First-principles data

Within r²SCAN+U, monoclinic Rb3Mn2F9 (space group C2, #5) is found to have a formation energy from the elements of -2.95 eV per atom. NaVAs (space group P4/nmm) was studied in DFT-HSE06, where its bandgap calculated with the HSE06 hybrid functional equals 0.29 eV. Within DFT-PBE, tetragonal V12Ga (space group I4/m, #87) is found to have a crystal density of 6.42 g/cm3, a ΔE vs. competing phases of 1 meV per atom, a cohesive energy of the solid of 5.22 eV per atom and a total DOS at the Fermi energy of 1.39 per eV per atom. monoclinic Y2NiCrO6 (space group P21/c, #14) was studied in DFT-r2SCAN, where its crystal density equals 5.90 g/cm3, its ΔE vs. competing phases equals 3 meV per atom and its cohesive energy of the solid equals 6.21 eV per atom. Within r²SCAN+U, Mn3TaO6 (space group P1) is found to have a crystal density of 6.42 g/cm3. Within DFT-r2SCAN, cotunnite-type barium dichloride is found to have a calculated energy gap of 5.56 eV. CrS2 (space group Pa-3) was studied in DFT-PBE, where its net magnetization equals 0.69 μB/atom. Within LAK, hexagonal Cs2NaP (space group P63/mmc, #194) is found to have a crystal density of 3.37 g/cm3. GdCrRu4Si3 (space group P4/nmm) was studied in DFT-r2SCAN, where its net magnetization equals 0.00 μB/atom. Within G0W0 from HSE06, Cd3Mn2O5 (space group C2/m) (start: HSE06) is found to have a G₀W₀(HSE06) fundamental gap of 1.42 eV, a smallest same-spin direct gap from G0W0 on top of HSE06 of 1.60 eV, an energy separation between spin-up and spin-down conduction band minima from one-shot GW on HSE06 of 0.00 eV and a splitting between majority- and minority-spin valence band edges in HSE06-based G0W0 of 0.00 eV. Within DFT-PBE, monoclinic Hf3Ta2V2O13 (space group C2/m, #12) is found to have a volume per atom of 13.1 Å^3/atom. Within r²SCAN+rVV10, triclinic Na2ZnIn2S5 (space group P-1, #2) is found to have a calculated energy gap of 1.87 eV. tetragonal TiVF8 (space group P4/mmm, #123) was studied in r²SCANh, where its volume per atom equals 12.2 Å^3/atom. Within DFT-HSE06, rhombohedral KAl(CO3)2 (space group R-3c, #167) is found to have a calculated energy gap of 6.80 eV. tetragonal Sc2RuBe2 (space group P4/mbm, #127) was studied in DFT (LDA), where its formation energy from the elements equals -0.13 eV per atom. Within DFT-r2SCAN, cubic Ru3Sn3As4 (space group Im-3m, #229) is found to have a crystal density of 8.73 g/cm3, a ΔE vs. competing phases of 141 meV per atom, a cohesive energy of the solid of 4.20 eV per atom and a total DOS at the Fermi energy of 0.36 per eV per atom. tetragonal CdMnO2 (space group P4/mmm, #123) (start: HSE06) was studied in G0W0 from HSE06, where its G₀W₀(HSE06) fundamental gap equals 2.26 eV, its smallest same-spin direct gap from G0W0 on top of HSE06 equals 2.33 eV, its energy separation between spin-up and spin-down conduction band minima from one-shot GW on HSE06 equals 0.00 eV and its splitting between majority- and minority-spin valence band edges in HSE06-based G0W0 equals 0.00 eV. Within a test of r²SCAN+U's magnetic order (no splitting calculated), monoclinic CuNiO2 (space group C2, #5) is found to have an average altermagnetic spin splitting (HSE06) of 0.000 eV. Li3OsO4 (space group C2/c) was studied in DFT-r2SCAN, where its formation energy from the elements equals -1.79 eV per atom. Within r²SCAN+D4, monoclinic NbSe2I2 (space group C2/m, #12) is found to have a calculated smallest direct gap of 1.28 eV. Within r²SCAN+rVV10, LuBiCl6 (space group C2) is found to have a volume per atom of 29.6 Å^3/atom. Within DFT-HSE06, Zn2P2Se6 (space group P-1) is found to have a calculated energy gap of 2.66 eV. Within HSEsol, rhombohedral CsLaBr4 (space group R-3m, #166) is found to have a calculated smallest direct gap of 5.21 eV, a crystal density of 4.30 g/cm3 and a ΔE vs. competing phases of 58 meV per atom. Within DFT-PBE, orthorhombic Rb5GdS4 (space group Pmmn, #59) is found to have a maximum local magnetic moment of 6.90 Bohr magnetons, a saturation magnetisation μ_0M_s of 0.20 T and a ferromagnetic stabilization energy relative to the lowest competing magnetic order of 0.0 meV per magnetic atom. Within DFT-r2SCAN, Th2Si (space group I4/mcm) is found to have a bulk elastic modulus of 82 GPa. Within DFT-r2SCAN, BaSF (space group Cmce) is found to have a shear modulus of 20 GPa and an elastic modulus of 53 GPa. Na2Ba2Ir2O9 (space group C2/c) was studied in DFT-r2SCAN, where its formation energy from the elements equals -1.72 eV per atom. Within DFT-r2SCAN, rhombohedral HfNbC2 (space group R-3m, #166) is found to have a crystal density of 10.38 g/cm3, a ΔE vs. competing phases of -17 meV per atom, a cohesive energy of the solid of 7.89 eV per atom and a total DOS at the Fermi energy of 0.31 per eV per atom. orthorhombic BeTi2O2(AsO4)2 (space group Fdd2, #43) was studied in DFT-r2SCAN, where its crystal density equals 3.80 g/cm3 and its cohesive energy of the solid equals 5.47 eV per atom. trigonal Ni2ZnAl (space group P-3m1, #164) was studied in DFT-r2SCAN, where its net magnetization equals 0.00 μB/atom. Within DFT-r2SCAN, Hf2Pd3 (space group P4/mmm) is found to have a formation energy from the elements of -0.68 eV per atom. cubic Cs2KNiF6 (space group Fm-3m, #225) was studied in DFT-r2SCAN, where its crystal density equals 4.47 g/cm3, its ΔE vs. competing phases equals -23 meV per atom and its cohesive energy of the solid equals 3.91 eV per atom.